{"compound": "+2 charged peroxide defect (self-trapped holes) in amorphous InGaZnO4 with a low density of 4.75 g cm⁻³", "system": "averaged over sites at the valence band maximum", "method": "HISS", "remark": "a learned potential made the glass; not checked against measurements, and a related check on crystals missed", "transition level below conduction band (+2/0) [eV]": 2.31, "transition level above valence band (+2/0) [eV]": 1.16}